First-principles data

The reaction O-H* + MoCl5 → O-MoCl4* + HCl at a full inhibitor layer of phenol (bound by phenol + OH* → C6H5O* + H2O; 4.1 per nm²), less one molecule per cell, on a-SiO2 slab with 4.1 surface OH per nm² (in-plane cell area 1.45 nm²) was studied in r²SCAN+rVV10 (remark: one patch of a glass that a learned potential made; the slab has a lower form), where its net Bader charge of the reacting O atom at the TS equals -1.41 e, its net Bader charge of the reacting H atom at the TS equals 0.48 e, its net Bader charge of the reacting Mo atom at the TS equals 2.14 e and its net Bader charge of the reacting Cl atom at the TS equals -0.45 e. The reaction C6H5FN* + H* → FC6H4NH2 at a full inhibitor layer of FC6H4NH2 (bound by FC6H4NH2 + OH* → C6H5NF* + H2O; 3.3 per nm²) on a-HfO2 slab with 6.7 surface OH per nm² (in-plane cell area 1.19 nm²) was studied in r²SCAN+rVV10 (remark: one patch of a glass that a learned potential made), where its net Bader charge of the reacting O atom at the TS equals -1.31 e, its net Bader charge of the reacting H atom at the TS equals 0.56 e, its net Bader charge of the reacting N atom at the TS equals -1.30 e and its net Bader charge of the reacting C atom at the TS equals 0.31 e. The reaction Mo(C6H6)* + H2 → MoH(C6H6)* + H* (with that H on an atom that held the fragment) on amorphous WO3 with 4.1 OH per nm² (a model of tungsten's native oxide), carrying the product of Mo(C6H6)2 → Mo(C6H6)* + C6H6 (in-plane cell area 1.46 nm²) was studied in r²SCAN+rVV10 (remark: its electronic state is in doubt; one patch of a glass that a learned potential made; the precursor's own reaction is doubtful), where its net Bader charge of the reacting O atom at the TS equals -1.19 e and its net Bader charge of the reacting Mo atom at the TS equals 1.56 e. Within r²SCAN+rVV10, the reaction GaCl3 → GaCl2* + Cl* at a full inhibitor layer of aniline (bound by aniline + OH* → C6H6N* + H2O; 4.5 per nm²), less one molecule per cell, on a-Al2O3 slab with 7.2 surface OH per nm² (in-plane cell area 1.11 nm²) (remark: one patch of a glass that a learned potential made; the slab has a lower form) is found to have a net Bader charge of the reacting O atom at the TS of -1.50 e, a net Bader charge of the reacting Al atom at the TS of 2.59 e, a net Bader charge of the reacting Ga atom at the TS of 1.73 e and a net Bader charge of the reacting Cl atom at the TS of -0.71 e. Within r²SCAN+rVV10, the reaction [CH3O]* + Mo(cht)(CO)3 → [CH3O]Mo(cht)(CO)2* + CO (Mo(cht)(CO)3 = tricarbonyl(cycloheptatriene)molybdenum) at a full inhibitor layer of trimethoxy(propyl)silane (bound by Si(nPr)(OMe)3 → SiC5H13O2* + CH3O*; 1.7 per nm²), less one molecule per cell, on clean TiN (100) facet (in-plane cell area 1.78 nm²) (remark: a spectator ligand has slipped on or left its metal; an unconfirmed saddle) is found to have a net Bader charge of the reacting O atom at the TS of -1.19 e, a net Bader charge of the reacting Mo atom at the TS of 1.37 e and a net Bader charge of the reacting C atom at the TS of 0.57 e. The reaction O-H* + Ru(cymene)(chd) → O-Ru(chd)(cymene·H)* (Ru(cymene)(chd) = (1,3-cyclohexadiene)(p-cymene)ruthenium) on hydroxylated monoclinic ZrO2(-111), with 4.5 bridging OH per nm² (1.33 nm² cell) was studied in r²SCAN+rVV10, where its net Bader charge of the reacting O atom at the TS equals -1.27 e, its net Bader charge of the reacting H atom at the TS equals 0.18 e, its net Bader charge of the reacting Ru atom at the TS equals 0.76 e and its net Bader charge of the reacting C atom at the TS equals -0.10 e.